Calculated properties

HSE run on corundum (Al2O3), Al-site Gd, charge state q = 0 finished: Gd-O bond length (3 nearest O atoms) = 2.06 Å, stretching force constant between gadolinium and each of its 3 nearest oxygen atoms = 16.6 eV/Å², distance from Gd to each of its 4th through 6th closest O neighbors = 2.33 Å, bond-stretching force constant k between Gd and its 4th through 6th closest O atoms = 3.2 eV/Å²